Computed values

| Formula | System | Functional | Result |
|---|---|---|---|
| polar orthorhombic (Pca21) HfO2 | (001) film at +1% biaxial strain | r2SCAN+rVV10 | mean net Bader charge of Hf 2.74 e; mean net Bader charge of O -1.37 e |
| Hf0.5Zr0.5O2, polar orthorhombic phase (Pca21) | (101) film, biaxial strain ε = +3%, one quasi-random cation arrangement in a Hf16Zr16O64 cell | r2SCAN+rVV10 | mean net Bader charge of Hf 2.74 e; mean net Bader charge of Zr 2.69 e; mean net Bader charge of O -1.36 e |